DFT results

CdGa2GeN4 (I-4, No. 82), Hg-for-Cd substitution, doped at 1 in 4, biaxially strained by +1.5% in the (001) plane by PBEsol → lattice constant a 4.660 Å, lattice constant c 9.103 Å, mean distance from the doped site to its 4 nearest neighbours 2.243 Å, change in volume per atom 0.287 %
CaCuP (P63/mmc, No. 194), Ni-for-Cu substitution, 1 of 8 replaced by PBE → lattice constant a 4.013 Å, lattice constant c 8.006 Å, mean distance from the doped site to its 3 nearest neighbours 2.271 Å, change in volume per atom -0.410 %